Calculated properties

AM05 run on B₅AlN₄P₂ (R3, No. 146), +1% biaxial strain in the (0001) plane, other dimensions held finished: direction-averaged hole mass mh (harmonic mean) = 0.869 m_e
r2SCAN meta-GGA run on Ga₂TeSe₄ (I4/m, No. 87) finished: direction-averaged hole mass mh (harmonic mean) = 1.021 m_e
AM05 run on Ga₅Al₃PSb₇ (Pmm2, No. 25) (remark: doubtful: the gap is so narrow that the bands may be inverted) finished: direction-averaged hole mass mh (harmonic mean) = 0.078 m_e
rev-vdW-DF2 run on Mg₂Al₂Se₅ (P3̄m1, No. 164), +1.5% shear strain between [1-100] and [0001] finished: direction-averaged hole mass mh (harmonic mean) = 0.601 m_e, strain energy = 0.208 meV per atom, τ_shear = 0.187 GPa
rVV10 run on CBr₃F (Pnma, No. 62) (remark: doubtful) finished: direction-averaged hole mass mh (harmonic mean) = 2.868 m_e
optB86b-vdW run on Ne (Im3̄m, No. 229), at 2 GPa (remark: doubtful) finished: direction-averaged hole mass mh (harmonic mean) = 4.392 m_e
r2SCAN meta-GGA run on C₆H₄BBrO₂ (C2/c, No. 15), -1.5% biaxial strain in the (001) plane (remark: doubtful) finished: direction-averaged hole mass mh (harmonic mean) = 3.020 m_e
HSE06 hybrid DFT run on phenacite-type Ge₃N₄, +1% biaxial strain in the (11-20) plane (remark: doubtful) finished: direction-averaged hole mass mh (harmonic mean) = 2.542 m_e